Q: What does HSE06 at r2SCAN's lattice give for the Si–vacancy complex (Si_Ga–V_Ga) in wurtzite gallium nitride (space group P63mc, #186) (q = -1, point group C1) (remark: the defect has a further local mode, which wasn't calculated)?
A: The d_min(Si–N) at the defect is 1.692 angstrom.